DFT results

rev-vdW-DF2 gives solid Sc(C5H7O3)3 (C5H7O3 has SMILES COC(=O)C=C(C)[O-]) (molecular crystal, space group P-1, Z = 2 in the primitive cell, hypothetical structure based on the Al analogue) (remark: this method missed its lab check on differences between like compounds; this functional's sublimation energies depend on the pseudopotentials) a sublimation energy excluding zero-point and thermal contributions of 136.8 kJ mol⁻¹, an enthalpy of sublimation at 298 K, estimated as the static sublimation energy minus 2RT of 131.9 kJ mol⁻¹, an energy required to separate the crystal into isolated molecules frozen at their crystal geometry of 146.8 kJ mol⁻¹ and a molecular relaxation energy (gas-phase minimum minus isolated molecule at its crystal geometry) of -9.9 kJ mol⁻¹. r2SCAN+rVV10//rev-vdW-DF2 gives solid Zr(thd)3(NO3) (molecular crystal, space group P-1, 2 formula units per primitive cell, hypothetical packing copied from the Hf analogue, an ordered model of a disordered crystal) (remark: the same calculation in rev-vdW-DF2 missed its lab check on differences between like compounds) a sublimation energy excluding zero-point and thermal contributions of 176.4 kJ mol⁻¹ and an enthalpy of sublimation at 298 K, estimated as the static sublimation energy minus 2RT of 171.5 kJ mol⁻¹. r2SCAN-D4//rev-vdW-DF2 predicts that the sublimation 1/2 In2(C7H10F6NO2)2(Me)4(s) → InC9F6H16NO2(g) (C7H10F6NO2 has SMILES COCCNCC([O-])(C(F)(F)F)C(F)(F)F) (P21/c phase, molecular solid, 2 formula units in each primitive cell) (remark: the same calculation in rev-vdW-DF2 missed its lab check on differences between like compounds) has a sublimation energy excluding zero-point and thermal contributions of 130.5 kJ mol⁻¹ and a molar enthalpy of sublimation at T = 298 K of 123.3 kJ mol⁻¹. PBE0-D4//rev-vdW-DF2 gives solid Tl(Me)3 (molecular crystal, space group P-1) (remark: the same calculation in rev-vdW-DF2 missed its lab check on differences between like compounds) a sublimation energy excluding zero-point and thermal contributions of 66.8 kJ mol⁻¹, a molar enthalpy of sublimation at T = 298 K of 59.5 kJ mol⁻¹ and a van der Waals (D4) contribution to the static-lattice sublimation energy of 57.2 kJ mol⁻¹. r2SCAN-D4//rev-vdW-DF2 gives the sublimation Rh2(C5HF6N2)4(MeCN)2(s) → Rh2(C5HF6N2)4(MeCN)2(g) (C5HF6N2 has SMILES FC(F)(F)c1cc(C(F)(F)F)[n-]n1) (molecular crystal, sp. gr. P-1, Z(primitive) = 1) (remark: the same calculation in rev-vdW-DF2 missed its lab check on differences between like compounds) a sublimation energy excluding zero-point and thermal contributions of 162.0 kJ mol⁻¹, an enthalpy of sublimation at 298 K, estimated as the static sublimation energy minus 2RT of 157.1 kJ mol⁻¹ and a van der Waals (D4) contribution to the static-lattice sublimation energy of 102.8 kJ mol⁻¹. r2SCAN+rVV10//rev-vdW-DF2 gives solid Zr(C7H14NO)4 (C7H14NO has SMILES CC(C)N=C([O-])C(C)C) (P-1 phase, molecular solid, 4 formula units in each primitive cell) (remark: the same calculation in rev-vdW-DF2 missed its lab check on differences between like compounds) a sublimation energy excluding zero-point and thermal contributions of 162.8 kJ mol⁻¹ and an enthalpy of sublimation at 298 K, estimated as the static sublimation energy minus 2RT of 157.8 kJ mol⁻¹. r2SCAN+rVV10//rev-vdW-DF2 gives solid Ni(C7H14NS2)2 (C7H14NS2 has SMILES CCCCN(CC)C(=S)[S-]) (P21/c phase, molecular solid, 2 formula units in each primitive cell) (remark: the same calculation in rev-vdW-DF2 missed its lab check on differences between like compounds) a sublimation energy excluding zero-point and thermal contributions of 195.8 kJ mol⁻¹ and a molar enthalpy of sublimation at T = 298 K of 192.6 kJ mol⁻¹. PBE0-D4//rev-vdW-DF2 predicts that solid B3N3H3Br3 (SMILES BrB1NB(Br)NB(Br)N1) (Pnma molecular crystal, 4 f.u. per primitive cell) (remark: the same calculation in rev-vdW-DF2 missed its lab check on differences between like compounds) has a sublimation energy excluding zero-point and thermal contributions of 94.7 kJ mol⁻¹, a molar enthalpy of sublimation at T = 298 K of 91.0 kJ mol⁻¹ and a van der Waals (D4) contribution to the static-lattice sublimation energy of 92.0 kJ mol⁻¹. PBE0-D4//rev-vdW-DF2 predicts that the sublimation 2 CdI2(s) → Cd2I4(g) (layered structure, space group P-3m1, 1 formula unit per primitive cell) (remark: the same calculation in rev-vdW-DF2 missed its lab check on differences between like compounds) has a sublimation energy excluding zero-point and thermal contributions of 236.3 kJ mol⁻¹ and a molar enthalpy of sublimation at T = 298 K of 231.5 kJ mol⁻¹. PBE0-D4//rev-vdW-DF2 predicts that solid Co(C5Me5)2 (molecular crystal, space group Cmce, 2 formula units per primitive cell) (remark: the same calculation in rev-vdW-DF2 missed its lab check on differences between like compounds; the crystal has an imaginary mode) has a sublimation energy excluding zero-point and thermal contributions of 95.7 kJ mol⁻¹, a molar enthalpy of sublimation at T = 298 K of 90.7 kJ mol⁻¹ and a van der Waals (D4) contribution to the static-lattice sublimation energy of 111.3 kJ mol⁻¹. rev-vdW-DF2 predicts that SbI3(s) (R-3 phase, molecular solid, 2 formula units in each primitive cell) (remark: this method missed its lab check on differences between like compounds; the crystal's bond lengths may be wrong, to judge by measurements; the molecule's bonding changes as it leaves the crystal; this functional's sublimation energies depend on the pseudopotentials) has a sublimation energy excluding zero-point and thermal contributions of 127.7 kJ mol⁻¹, a molar enthalpy of sublimation at T = 298 K of 122.9 kJ mol⁻¹, an energy required to separate the crystal into isolated molecules frozen at their crystal geometry of 215.3 kJ mol⁻¹ and a molecular relaxation energy (gas-phase minimum minus isolated molecule at its crystal geometry) of -87.6 kJ mol⁻¹. rev-vdW-DF2 gives the sublimation CdCl2(s) → CdCl2(g) (layered structure, space group R-3m, 1 formula unit per primitive cell) (remark: this method missed its lab check on differences between like compounds; this functional's sublimation energies depend on the pseudopotentials) a sublimation energy excluding zero-point and thermal contributions of 161.9 kJ mol⁻¹ and a molar enthalpy of sublimation at T = 298 K of 158.5 kJ mol⁻¹.